Simulation summary

At the DD-PBE0 on HSE06 geometries level, a nearest-neighbor Nb_{Hf}–Zr_{Hf} pair in m-HfO2 (spin-1/2 center with charge 0 and roughly C1 symmetry) shows a total net spin on hafnium atoms of 0.03 electrons, a total net spin on niobium atoms of 0.77 electrons, a total net spin on oxygen atoms of 0.19 electrons and a total net spin on zirconium atoms of 0.01 electrons.

According to r2SCAN+rVV10, a surface F atom (bonded to Al, and to Al of the adsorbate; 0.1 Å below the adsorbate-free surface's top heavy atom; one of 2 alike) beside intact adsorbed AlCl3 on AlN(0001) with a 3:4 ratio of adsorbed F to top-layer Al (coverage 1.00 × 10¹⁴ cm⁻²) (remark: the slab has an unscreened polarization field; partly dissociated, with a bond stretched by over 18%; at best metastable, as a reacted form is lower; a bond of the surface opens) has a r(F-Al) of 1.78 Å and a F–Al bond length to the adsorbate of 1.76 Å.

According to r2SCAN with HSE06 band edges, W_{Al} in tetragonal ordered In0.5Al0.5P (P-4m2) has a zero-phonon line energy E_ZPL for capture of a hole by the defect with charge 0 of 1.33 eV, a relaxation energy E_rel (hole capture, initial charge 0) of 0.09 eV and an emission bandwidth at 300 K for hole capture by a center of charge 0 of 0.16 eV.

According to r2SCAN on HSE06 geometries, a nearest-neighbor Ge_{Al}–Si_{Al} pair in alpha-Al2O3 (charge +1, spin 1/2, about C1 symmetry, nucleus: O with 3 Al at 1.85 to 1.97 Å and 1 Ge at 1.94 Å, 1.94 Å from the atom with the most spin) (remark: this charge is never the stable one; in a test radical the isotropic part was over 25% off the all-electron value) has an isotropic ¹⁷O hyperfine constant A_iso of -136 MHz and a ¹⁷O dipolar hyperfine coupling T (A∥ = a_iso + 2T) of -19.6 MHz.

At the r2SCAN ΔSCF on HSE06 geometries level, an O atom (bonded to 1 Ga at 1.85 Å, 1 Zn at 1.96 Å and 1 In at 2.15 Å; 2.6 Å from the defect's centre; 5.2 Å into the amorphous InGaZnO4 from the interface) at an O vacancy (charge 0; 6.3 Å into the amorphous InGaZnO4 from the interface) in a stack of amorphous HfO2 on amorphous InGaZnO4 (remark: atoms' shifts narrowly missed their lab check; one small model of the interface; includes a wider rearrangement of the stack) shows an O 1s binding energy shift with respect to the same atom without the defect of -0.21 eV.

At the harmonic transition-state theory on optB88-vdW//rev-vdW-DF2 level, the reaction Ru(Me-amd)(CO)2* → Ru(Me-amd)(CO)* + CO* on Ru(0001) (Me-amd: N,N'-dimethylacetamidinate) (remark: the same calculation in rev-vdW-DF2 missed its lab check on barriers; a ligand is bound by another atom than usual) shows a log10(k_f/s⁻¹) at 200 °C of 8.4, a log10(k_f/s⁻¹) at 300 °C of 9.3 and a log10(k_f/s⁻¹) at 400 °C of 9.9.

At the r2SCAN meta-GGA level, NiSi2 (Fm-3m) (fluorite-type structure, in shear on (001) along [100], other stresses relaxed) shows an elastic strain energy per atom at a shear strain of 19.2% of 103.5 meV atom⁻¹, an elastic strain energy per atom at a shear strain of 20.1% of 111.2 meV atom⁻¹, an elastic strain energy per atom at a shear strain of 21% of 118.8 meV atom⁻¹, an elastic strain energy per atom at a shear strain of 24.5% of 150.5 meV atom⁻¹, an elastic strain energy per atom at a shear strain of 28% of 183.0 meV atom⁻¹ and an elastic strain energy per atom at a shear strain of 31.5% of 215.0 meV atom⁻¹.

At the ωB97X-D3(BJ) level, gaseous Y(NEtMe)2(OH)⁻ (doublet, anion of: bis(ethylmethylamido)(hydroxo)yttrium) shows a center-to-ligand Y-N separation of 2.215 Å, a R_Y–O of 2.065 Å, a ∠N–Y–N of 107 deg, a smallest ∠(N–Y–O) of 105 deg and a largest N–Y–O bond angle of 113 deg.